First-principles data

| Crystal | Symmetry | System | Method | Remark | Result |
|---|---|---|---|---|---|
| Mn2RuC6N6 | P-31m | neutral Ru-on-Mn antisite, 30-atom cell | DFT (PBEsol) | - | net magnetic moment of the simulation cell (spin only) 5 Bohr magnetons; max. atomic spin moment m$_{s}$ 4.389 Bohr magnetons |
| GaIn$_{3}$As$_{4}$ | R3m, no. 160 | $\mathrm{H_{i}}^{0}$, 48-atom supercell | DFT-LDA | doubtful | net magnetic moment of the simulation cell (spin only) 0.362 Bohr magnetons; max. atomic spin moment m$_{s}$ 0.102 Bohr magnetons |
| LaNa$_{2}$KCl$_{6}$ | R3, no. 146 | $\mathrm{Pb_{Na}}$ (site 1 of 2), site fraction 1/6 | TASK | - | net magnetic moment of the simulation cell (spin only) 1 Bohr magnetons; max. atomic spin moment m$_{s}$ 0.328 Bohr magnetons |
| Mg4NiO5 | C2/m | Ga substituting for Ni, 1 in 5 | mBJ | - | net magnetic moment of the simulation cell (spin only) 7.006 Bohr magnetons; max. atomic spin moment m$_{s}$ 1.635 Bohr magnetons |
| cubic InN | - | $\mathrm{Re_{In}}$, site fraction 1/16 | AM05 | doubtful: the moment doesn't fit the electron count, so bands are partly filled on this k-mesh | net magnetic moment of the simulation cell (spin only) 0.975 Bohr magnetons; max. atomic spin moment m$_{s}$ 0.725 Bohr magnetons |
| fct PtCo | - | $\mathrm{Si_{Co}}$, site fraction 1/16 | hybrid DFT (HSE06) | doubtful | net magnetic moment of the simulation cell (spin only) 37.08 Bohr magnetons |
| SnCuCoTi | F-43m, no. 216 | $\mathrm{As_{Sn}}$, site fraction 1/8 | r²SCAN+rVV10 | doubtful: the moment doesn't fit the electron count, so bands are partly filled on this k-mesh | net magnetic moment of the simulation cell (spin only) 1.165 Bohr magnetons; max. atomic spin moment m$_{s}$ 0.664 Bohr magnetons |
| Ti$_{2}$LaNaO$_{6}$ | R3, no. 146 | $\mathrm{Va_{Ti}}^{0}$ (site 1 of 2), 40-atom supercell | MGGAC | - | net magnetic moment of the simulation cell (spin only) 4 Bohr magnetons; max. atomic spin moment m$_{s}$ 0.734 Bohr magnetons |